Y2V2O7 (#2) by r²SCAN+U => mass density 4.07 g/cm³, energy relative to competing phases 79 meV atom⁻¹
ZnGaPS (#160) by optB86b-vdW => mass density 4.07 g/cm³
Li5Cu6(P2O7)4 (P-1) by r²SCAN+U => mass density 3.66 g/cm³, energy relative to competing phases 17 meV atom⁻¹, density of states at the Fermi level 0.18 per eV per atom
Ti3GeN2 (P63/mmc) by r2SCAN => mass density 5.83 g/cm³, energy relative to competing phases 22 meV atom⁻¹, cohesive energy 6.08 eV per atom, density of states at the Fermi level 0.42 per eV per atom
Er2Ni12As7 (P-6) by r2SCAN => mass density 9.21 g/cm³, energy relative to competing phases -12 meV atom⁻¹, density of states at the Fermi level 0.52 per eV per atom
NbMo3 (#71) by r2SCAN => mass density 9.78 g/cm³, energy relative to competing phases 3 meV atom⁻¹, cohesive energy 5.90 eV per atom, density of states at the Fermi level 0.48 per eV per atom
Bi2O2S (#58) by r²SCAN+rVV10 => mass density 9.06 g/cm³, energy relative to competing phases -45 meV atom⁻¹, cohesive energy 3.86 eV per atom
Be2Sn2As3P (#5) by r2SCAN => mass density 4.91 g/cm³, energy relative to competing phases 3 meV atom⁻¹, cohesive energy 3.52 eV per atom